Compound	Symmetry	System	Functional	Remark	ΔE_sub [eV]
monoclinic AgNCO	P2₁/m	In_Ag defect, on 1 of 8 sublattice sites	r2SCAN+rVV10	doubtful: it includes the strain energy of another functional's geometry	-0.29